Calculations on Ir(111) with adsorbed AlH3 with optB88-vdW//rev-vdW-DF2 (remark: the same calculation in rev-vdW-DF2 missed its lab check; a bond is so stretched that an adsorbate may be little more than its pieces) yield an adsorption energy (negative values indicate binding) of -4.09 eV and an E_f relative to Al(s) and H2(g) of -2.88 eV.
Calculations on an O atom (bonded to 2 Ga and 1 Zn at 1.84 to 1.97 Å) (the lower in coupling of 2 such) in amorphous InGaZnO_x (In/Ga/Zn molar ratio 1/3/2) (defect-free, quenched sample 3) with r2SCAN with semicore states (remark: such values missed their lab check; a learned potential made the glass) yield a ¹⁷O quadrupolar coupling constant C_Q of 4.35 MHz.
Calculations on an isolated pair of neutral B and Zn atoms (lowest electronic state found, head-on collision, by centre-of-mass energy) with scalar-relativistic Hartree-Fock (remark: not checked against measurements) yield a minimum interatomic separation R_min in a collision at 1000 eV of 0.327 Å and a minimum interatomic separation R_min in a collision at 3000 eV of 0.2006 Å.
Calculations on v_{Nb}-mediated W_{Nb} diffusion in Nb (Im-3m) (path: the lowest for long-range travel) with r2SCAN (remark: an unconfirmed saddle) yield a migration energy barrier of 1.37 eV.
Calculations on an S guest atom in an interstitial hole of the asymmetric 70° (10 -6 -4 1)/(8 -6 -2 -9) grain boundary of A3 (hcp) Ru (site ranked 25 of 76 from the most stable by a learned potential, 0.99 solute atoms per nm²) with PBEsol (remark: not checked against measurements) yield a segregation energy relative to the most stable bulk Ru site (negative = bound) of -1.77 eV.
With B2GP-PLYP-D3(BJ)//ωB97X-D3(BJ), we obtain for dissociative electron attachment to gas-phase In(OH)3 producing In(OH)2⁻ and OH (remark: not checked against measurements) a thermodynamic threshold energy at 0 K of 1.07 eV.
With HSE06, we obtain for LaPd2Ga2 (P4/nmm) (r2SCAN structure) (remark: a lower, magnetic state may exist) an areal ballistic conductance for transport normal to the (001) plane of 0.278 ×10¹⁵ S/m², an areal ballistic conductance for transport normal to the (100) plane of 0.711 ×10¹⁵ S/m², an areal ballistic conductance for transport normal to the (110) plane of 0.676 ×10¹⁵ S/m², an areal ballistic conductance for transport normal to the (101) plane of 0.665 ×10¹⁵ S/m² and an areal ballistic conductance for transport normal to the (111) plane of 0.651 ×10¹⁵ S/m².
Calculations on N at the coincidence interface of Rh(111) with Ti(0001) (one solute atom per 1.00 nm², matched at 16:13 surface cells, rotated by 13.9°, Ti strained by 1.6% and 1.6%) with RPBE (remark: not checked against measurements; an idealized interface, with no sites tried inside the Ti; a lower, rearranged form isn't counted) yield an impurity segregation energy at the preferred site with respect to an interstitial position in bulk Rh (negative = exothermic) of -3.49 eV.
With DD-r2SCAN, we obtain for a Pt dopant on a Hf site in ordered Hf0.5Zr0.5O2 (Pc) (net spin 0 μB at charge -2 and 1 μB at charge -3, in a metastable form at charge -2) (remark: it has rearranged away from the named sites; one charge is never the lowest (negative U); such values missed their lab check) a vertical optical emission energy, conduction band to defect, charge -2 before capture of 0.13 eV and a vertical defect-to-conduction-band transition energy, initial charge -3 of 3.73 eV.
With LAK ΔSCF on r2SCAN geometries, we obtain for a Ga atom (with a share of the trapped electrons; neighbours O at 1.83, 1.87 and 1.91 Å; nearest metal Ga at 2.64 Å; 1.58 Å from the defect) at an O vacancy (charge 0; the missing O was bonded to 1 In and 2 Ga; nearest metals Ga at 1.6 Å, Ga at 1.6 Å, In at 2.1 Å, Zn at 3.2 Å and In at 3.2 Å) in amorphous InGaZnO_x (In/Ga/Zn molar ratio 2/1/1) (remark: not checked against measurements; a learned potential made the glass) a ΔEB(Ga 2p) with respect to the pristine-film Ga average of -0.22 eV.
Calculations on Al(NMe2)3 adsorbed on amorphous Al2O3 with 7.2 OH per nm² (coverage 0.90 per nm², intact) with HSE06-D3//r2SCAN+rVV10 (remark: not checked against measurements; one small patch, and a learned potential made the glass; counts from the monomer, though the vapour can be largely dimers; the surface is metastable, as it has a lower form; at best metastable, as a reacted form is lower in r2SCAN+rVV10; a bond of the surface opens) yield an E_ads (negative for stable adsorption) of -2.45 eV.
With scalar-relativistic ωB97M-V, we obtain for an isolated pair of neutral O atoms (lowest electronic state found, spin-unrestricted) (remark: unlike r2SCAN's) a 2M_S at R = 0.3 Å of 0.00, a 2M_S at R = 0.35 Å of 0.00, a 2M_S at R = 0.4 Å of 0.00, a 2M_S at R = 0.45 Å of 0.00 and a 2M_S at R = 0.5 Å of 0.00.
With r2SCAN, we obtain for an O atom (neighbours Ga at 1.83 Å (which has 4 O), Ga at 1.91 Å (5 O), Ga at 1.93 Å (6 O)) in amorphous Ga2O3 (defect-free, quenched sample 2) (remark: not checked against measurements; a learned potential made the glass) an initial-state chemical shift of the O 1s binding energy from its mean in the defect-free film of 0.01 eV.
Calculations on the metal-to-metal interface of bcc Mo(110) with an interfacial Si dose of 7.1 × 10¹⁴ at/cm² (listed from the bottom up, close-packed rows parallel) with r2SCAN (remark: an idealized interface; a lower structure may exist) yield an average Bader charge per Si atom in the interlayer of -0.53 e and a minimum Si–Mo separation of 2.64 Å.
Calculations on an N atom (in C6H18HfN3; bonded to 2 C and Hf) of the adsorbed product of the step Hf(NMe2)4 → Hf(NMe2)3* + NMe2* on bare Rh(111) surface (coverage 1.01 per nm²) with r2SCAN ΔSCF on r2SCAN+rVV10 geometries (remark: its lab check passed, but had no case like this; the product may have lower forms; the hole is probably overscreened in this small cell) yield a N 1s BE (vs. EF, one-point calibration to experiment) of 397.99 eV.
With ωB97X-D3(BJ), we obtain for gaseous RhBr3 (name: rhodium tribromide) (remark: a ground state's spin is unsure) a Rh–Br distance (center to ligand) of 2.288 Å and a Br–Rh–Br interatomic angle of 101 deg.
With LAK ΔSCF on r2SCAN geometries, we obtain for an O atom (of a hydroxyl; neighbours Zn at 1.97 Å (which has 4 O), Zn at 1.99 Å (5 O); H at 0.972 Å; 0.97 Å from the defect) at interstitial H (charge +1; as a hydroxyl; nearest metals Zn at 2.4 Å, Zn at 2.5 Å, In at 2.7 Å, Ga at 2.7 Å and Zn at 2.8 Å) in amorphous InGaZnO4 quenched at 3 K/ps (remark: a learned potential made the glass; includes a lasting rearrangement of the glass; without the cell's charged background, about 0.2 eV higher per unit of positive charge) a ΔEB(O 1s) with respect to the pristine-film O average of 1.48 eV.
Calculations on the reaction C5H7O2* + NH3 → Hacac + NH2* at a full inhibitor layer of acetylacetone (enol) (bound by Hacac → C5H7O2* + ½ H2; 2.7 per nm²) on pristine Cu(111) (1.48 nm² cell, gas at 10 Pa) with transition-state theory on r2SCAN+rVV10 (remark: this method missed its lab check on layers' densities and losses; includes a rearrangement of the surface; other bonds change too) yield a kB T² d ln k/dT for the reaction from the adsorbed state at 250 °C of 0.86 eV, a base-10 logarithm of the Arrhenius A factor for reaction from the adsorbed precursor state in s⁻¹ at 250 °C of 13.1 and a log10[k(250 °C)/s⁻¹] for the adsorbed precursor state reacting of 4.7.
Calculations on SiBrCl2_ads → SiBrCl_ads + Cl_ads on silicon-terminated NbSi2(10-12) with harmonic transition-state theory on RPBE//rev-vdW-DF2 yield a log10(kf/s⁻¹) at 200 °C of 9.4, a log10(kf/s⁻¹) at 300 °C of 9.9, a log10(kf/s⁻¹) at 400 °C of 10.3 and a lg(k_rev/s⁻¹) at 300 °C, site-normalised, unit coverages of 7.9.
Calculations on monoclinic β-Ga2O3 (C2/m) with 5.56% of the O atoms replaced by H (3.2×10²¹ cm⁻³) (periodic array of neutral dopants, site beside 3 Ga (1 of them tetrahedral), at the undoped r2SCAN lattice, site symmetry m, no spin-orbit coupling) with TASK on r2SCAN geometries (remark: not checked against measurements; another form is close in energy, and other methods may prefer it; its carriers are neither clearly free nor bound) yield a calculated ΔEg on doping (host-like band edges) of 0.448 eV.
With ωB97X-D3(BJ), we obtain for gaseous GaCl2(OPh) (name: dichloro(phenoxo)gallium) a Hirshfeld charge on Ga of 0.59 e, a Hirshfeld charge on each Cl atom of -0.18 e and a Hirshfeld charge on the phenoxo ligand of -0.23 e.
With HSE06 on r2SCAN+rVV10 geometries, we obtain for wurtzite ZnO alloyed with Mg at 16.7% of the cation sites ((0001) film at -2% biaxial strain, one quasi-random Zn40Mg8O48 cell) (remark: this method missed its lab check) a calculated band gap (counting any defect levels) of 2.94 eV.
Calculations on a Pd dopant on an Y site in bixbyite Y2O3 (on the 8a site with 6 O neighbours at a mean 2.28 Å) with DD-RSH-CAM yield a shortest Pd–O bond length, q = +1 of 2.05 Å, a Pd off-site displacement, q = +1 of 0.00 Å, a shortest Pd–O bond length, q = 0 of 2.10 Å, a Pd off-site displacement, q = 0 of 0.00 Å, a shortest Pd–O bond length, q = -1 of 2.33 Å and a Pd off-site displacement, q = -1 of 0.00 Å.
Calculations on gaseous LuI3 (name: lutetium triiodide) with ωB97X-D3(BJ) yield a harmonic frequency 1 of 6 (lowest to highest) of 27 cm-1, a harmonic frequency 2 of 6 (lowest to highest) of 39 cm-1, a harmonic frequency 3 of 6 (lowest to highest) of 41 cm-1, a harmonic frequency 4 of 6 (lowest to highest) of 161 cm-1, a harmonic frequency 5 of 6 (lowest to highest) of 223 cm-1 and a harmonic frequency 6 of 6 (lowest to highest) of 223 cm-1.